DFT results

## CoNiSn₄ (No. 129)
MACE-MPA-0 (machine-learned potential) results
elastic constant C44: 24.85 GPa

## Hf₅NbN₆ (No. 164), -1% (0001) biaxial strain
r2SCAN meta-GGA results
strain normal to the (0001) plane: 0.879 %

## Ni₂Ge (No. 194), pressure: 10 GPa
MACE-MPA-0 (machine-learned potential) results
volume: 11.3 Å³ per atom

## ScGaN₂ (No. 115), ε = +4.5% along [100], all other strain components zero
GLLB-SC results
hole mass (harmonic mean over directions): 1.262 m_e